| Crystal | Space group | Case | Theory | Valence band maximum below the vacuum level [eV] |
|---|---|---|---|---|
| ordered ZnSe₀.₅Te₀.₅(112̄0) surface | P3m1 | d_slab = 8.3 Å | RPBE | 5.47 |